First-principles data

We ran HSE06 on BiRuPb₂O₆ (Fm-3m) and found that its net spin moment is 0.30 μB per atom. We ran PBEsol+D3(BJ) on CuCNS (P63mc) and found that its directionally averaged hole effective mass (harmonic mean) is 0.821 mₑ. When C4H20B4Cl2N2O6 (P-1) (at 1 GPa) is calculated with rVV10 (remark: doubtful), the directionally averaged hole effective mass (harmonic mean) is 5.732 mₑ. When InCdAg₆ (P4/mmm) is calculated with r2SCAN, the heat of formation is -0.05 eV atom⁻¹.